{"formula": "Cd2 Cu1 In1 S4", "sg": "I-42m", "case": "(1 0 0) surface plane, 5.6 Å film", "xc": "GGA-PBEsol", "surface energy σ [J m⁻²]": 0.85}
{"formula": "Al5 Cu1", "sg": "Pmmm", "case": "(1 1 0) surface plane, 6.7 Å film", "xc": "HSE", "remark": "doubtful: it includes the strain energy of another functional's geometry", "surface energy σ [J m⁻²]": 0.83}